Computed values

Formula; Space group; Case; Method; Remark; Result
pyrochlore erbium titanate; -; -; hybrid DFT (HSE06); 4f levels left out; "computed smallest direct gap 4.49 eV; computed band gap including spin-orbit coupling 4.48 eV"
tetragonal Ru5Ta3B2; P4/mbm; (311) surface; DFT (r2SCAN); -; work function 4.51 eV